DFT results

Compound	Case	Theory	Remark	C_Q (e²qQ/h) of ¹⁷O [MHz]
low-density a-InGaZnO4 model with ρ = 5.53 g·cm⁻³	O atom (bonded to 2 In and 2 Zn at 1.93 to 2.43 Å), no defects, quench #1	r²SCAN with semicore states	such values missed their lab check; a learned potential made the glass	1.84